Q: What does HSE06 give for Ca on Ga's site next to In on Ga's site in beta-Ga2O3 (C2/m) (charge +1, spin 1, on the Ga site with 6 O at a mean 2.00 Å and the Ga site with 6 O at a mean 2.00 Å, about C1 symmetry, nucleus: Ga with 6 O at 1.92 to 2.08 Å, 2.08 Å from the atom with the most spin) (remark: the isotropic part lacks core polarization)?
A: The A<sub>iso</sub>(⁶⁹Ga) is -20.5 MHz and the dipolar hyperfine coupling T(⁶⁹Ga) (A∥ = A<sub>iso</sub> + 2T) is -0.25 MHz.

Q: What does r2SCAN+rVV10 give for the reaction O-InMe2* + MeOH → O-InMe(OMe)* + CH4 (co-reactant's ligand exchange; following O-H* + InMe3 → O-InMe2* + CH4; the grafted In is bonded to one O and one OH of the surface) on α-cristobalite SiO<sub>2</sub>(101) slab with 4.9 single Si–OH groups per square nanometer of surface (simulation box cross-sectional area: 1.63 nm2) (remark: this method missed its lab check on barriers)?
A: The activation energy from the adsorbed state is 1.12 eV, the transition-state energy relative to the separated reactants is 0.18 eV and the E<sub>a</sub>,rev (from adsorbed products) is 1.30 eV.

Task: estimate the BEEF-vdW on rescaled rev-vdW-DF2 geometries result for Pd in place of one Ti atom 4.2 Å below the TiN(100) surface (remark: the same calculation in rev-vdW-DF2 missed its lab check on pure metals).
Answer: substitutional formation energy E<sub>form</sub> (Pd supplied by solid palladium, Ti removed to solid titanium) 6.05 eV

Q: What does LAK ΔSCF on r2SCAN geometries give for a Ga atom (neighbours O at 1.88, 1.92 and 1.95 Å; H at 1.51 Å; nearest metal Ga at 3.05 Å; 1.51 Å from the defect) at an O vacancy holding one H (charge -1; as H on metal; the missing O was bonded to 2 In and 2 Ga; nearest metals In at 1.6 Å, In at 2.1 Å, Ga at 2.2 Å, Ga at 2.3 Å and Zn at 3.4 Å) in amorphous In-Ga-Zn-O (In:Ga:Zn = 2:3:1) (remark: not checked against measurements; a learned potential made the glass; metals trap two of the electrons, and in HSE06 such forms are almost never as stable as charge +1; without the cell's charged background, about 0.2 eV higher per unit of positive charge)?
A: The gallium 2p core-level binding energy minus its mean value in the film without defects is 0.11 eV.

Q: What does r2SCAN give for gallium antimonide (GaSb) (F-43m) (tensile axis ∥ [110], all other σ<sub>ij</sub> = 0) (remark: on a k-mesh that may miss the band edges)?
A: The computed band gap at 0% tensile strain is 0.38 eV, the computed band gap at 1% tensile strain is 0.30 eV, the computed band gap at 2.5% tensile strain is 0.23 eV, the computed band gap at 5% tensile strain is 0.21 eV, the computed band gap at 7.5% tensile strain is 0.06 eV and the computed band gap at 10% tensile strain is 0.00 eV.

Task: estimate the rev-vdW-DF2 result for SiH<sub>2</sub>Cl<sub>2</sub>* → SiH<sub>2</sub>Cl* + Cl* on Co/Si-terminated CoSi(100) with 0.6 iPr-dad per nm² (1.56 nm² cell, iPr-dad: 1,4-diisopropyl-1,4-diazabutadiene) (remark: the barrier may be far too high, as the path may not begin at the reactant's lowest pose).
Answer: r(Si···Cl) of the scissile bond in the transition structure 2.75 Å, ν<sub>imag</sub> of the transition state (magnitude, slab frozen) 38 1/cm, net Bader charge of the adsorbate at the transition state -0.53 e and zero-point vibrational energy correction to the forward reaction barrier -0.01 eV

Q: What does LC-ωPBE-D3(BJ)/SMD//B3LYP-D4 give for Si-Si bond oxidation by H<sub>2</sub>O<sub>2</sub> in water (silicon cluster model Si(SiH<sub>3</sub>)(OH)<sub>2</sub>-SiH<sub>3</sub>) (extra explicit H2O: 2, etchant: 1 mol/L, reaction type: multistep oxidation) (remark: this method missed its lab check; in ωB97M-V/SMD it lies below a neighboring minimum, so is no barrier from that side)?
A: The ΔG‡(TS1) relative to separated reactants (Si–O formation + 2 H transfers, 25 °C) is 80.0 kJ mol⁻¹ and the ΔG‡(TS2, H transfer) measured from the separated reactants at 25 °C is 77.7 kJ mol⁻¹.

Task: estimate the HSE06 on r2SCAN geometries result for an In atom (bonded to 5 O; 3.37 Å from the defect) at an O vacancy (charge 0; the missing O was bonded to 1 In and 3 Zn; nearest metals Zn at 1.7 Å, Zn at 1.7 Å, Zn at 1.7 Å, In at 2.5 Å and In at 3.4 Å) in amorphous indium zinc oxide with an atomic In:Zn ratio of 1:5 (remark: such values missed their lab check, which had only other elements; a learned potential made the glass).
Answer: ¹¹⁵In NMR quadrupolar coupling parameter C_Q -99 MHz

Task: estimate the PBEsol on HSE06 geometries result for a H–Y defect pair (H<sub>i</sub>–Y<sub>Hf</sub>) in hafnia (HfO<sub>2</sub>) (Pca2<sub>1</sub>) (charge +1, spin 1/2, about C1 symmetry, nucleus: H with 1 O at 0.97 Å, 2 Hf at 2.42 Å and 1 Y at 2.75 Å, part of the defect, 2.98 Å from the atom with the most spin) (remark: the electron may be partly the host's own).
Answer: A<sub>iso</sub>(¹H) -0.15 MHz, electron–nuclear dipolar coupling A<sub>dip</sub> of ¹H (A∥ = A<sub>iso</sub> + 2A_dip) 1.86 MHz and ∫(ρ↑ − ρ↓) dV over the atom's Voronoi cell -0.001 electrons

Task: estimate the DD-RSH-CAM result for Gd on the Mg site (Gd<sub>Mg</sub>) in ordered Mg<sub>0.5</sub>Zn<sub>0.5</sub>Se (P-4m2) (atomically ordered alloy) (remark: a charge may not be stable; the carriers may be the host's own; this method missed its lab check; 4f levels left out).
Answer: ε(−/+) − E<sub>v</sub> 3.70 eV and E<sub>c</sub> − ε(−/+) 0.05 eV

Task: estimate the PBEsol on HSE06 geometries result for a W–Mg defect pair (W<sub>Hf</sub>–Mg<sub>Hf</sub>) in ordered Hf<sub>0.5</sub>Zr<sub>0.5</sub>O<sub>2</sub> (Pc) (polar orthorhombic phase, Hf and Zr in alternate (001) planes, charge +1, spin 1/2, about C1 symmetry, nucleus: W with 7 O at 1.77 to 2.27 Å, part of the defect, 3.77 Å from the atom with the most spin).
Answer: ∫(ρ↑ − ρ↓) dV over the atom's Voronoi cell -0.001 electrons

Q: What does RPBE//rev-vdW-DF2 give for CH<sub>2</sub> adsorbed on Ru(0001) with a precoverage of 2.9 CH<sub>2</sub>CHCH<sub>2</sub> nm⁻² (slab area 1.02 × 10⁻¹⁴ cm² per cell) (remark: the same calculation in rev-vdW-DF2 missed its lab check on clean surfaces)?
A: The formation energy relative to CH<sub>4</sub>(g) and H<sub>2</sub>(g) is 1.23 eV and the coverage-induced change in adsorption energy from the clean surface (positive if weaker) is 0.29 eV.